Simulation summary

Formula & Theory & Remark & Result \\
\hline
RbTbSe$_{2}$(11$\bar{2}$0) [R$\bar{3}$m] with a HgIn(10$\bar{1}$4) [R$\bar{3}$m] overlayer, lattice match 2 & r2SCAN+rVV10 & this method failed a lab check: work of separation & work per unit area to separate the interface into two free surfaces 0.763 J/m^2 \\
Sr$_{3}$SiO$_{5}$(101) [P4/ncc] with an InSb(110) [F$\bar{4}$3m] overlayer & r2SCAN+rVV10 & - & work per unit area to separate the interface into two free surfaces 0.724 J/m^2; shortest nearest-neighbor distance across the interface 2.00 angstrom; interface dipole potential step ΔV 1.78 eV \\
MoS$_{2}$(0001) [P6$_{3}$/mmc] with a NbGe$_{2}$(0001) [P6$_{2}$22] overlayer & r2SCAN+rVV10 & this method failed a lab check: work of separation & work per unit area to separate the interface into two free surfaces 0.690 J/m^2 \\
P4/mmm MnIr(101) on Fm-3m MgSe(100) & r2SCAN+rVV10 & this method failed a lab check: work of separation & work per unit area to separate the interface into two free surfaces 1.40 J/m^2 \\
BiS$_{2}$(10$\bar{1}$) [C2/m] with a SiSe$_{2}$(010) [Ibam] overlayer & r2SCAN+rVV10 & - & work per unit area to separate the interface into two free surfaces 0.196 J/m^2; shortest nearest-neighbor distance across the interface 3.41 angstrom; interface dipole potential step ΔV 0.0121 eV \\
RuAl(110) on LaAlO3(10−14) (rhombohedral perovskite structure) & r2SCAN+rVV10 & this method failed a lab check: a work of adhesion's change between two substrates & reversible work per unit area to separate the interface into two free surfaces 1.68 J/m^2; work of adhesion W$_{ad}$ (at most 2γ_metal) 1.68 J/m^2; wetting angle θ 112 degrees \\
Cu(111) [Fm$\bar{3}$m] with a PdHg(101) [P4/mmm] overlayer, lattice match 3 & r2SCAN+rVV10 & - & work per unit area to separate the interface into two free surfaces 2.60 J/m^2; shortest nearest-neighbor distance across the interface 2.47 angstrom; ΔΦ (film relative to the substrate) -0.327 eV \\
SrZrO$_{3}$(110) [Pm$\bar{3}$m] with a GaAs(110) [F$\bar{4}$3m] overlayer, lattice match 4 & r2SCAN+rVV10 & - & work per unit area to separate the interface into two free surfaces 0.781 J/m^2; shortest nearest-neighbor distance across the interface 1.87 angstrom; interface dipole potential step ΔV 1.75 eV \\